Calculated properties

With rev-vdW-DF2, we obtain for the band of the Si-O stretch of OH bonded to Si (mixed with the bend of OH bonded to Si; motion of the slab's own bonds; the higher in wavenumber of 2 such; one mode per cell) at the reacting site before the step O-H* + Hf(NEtMe)4 → O-Hf(NEtMe)3* + HNEtMe on amorphous SiO2 with a surface OH density of 4.1 nm⁻² (1.5 nm² per periodic cell) (remark: such values missed their lab check in r2SCAN+rVV10; one small patch, and a learned potential made the glass) a band position (harmonic approximation) of 1039 cm-1.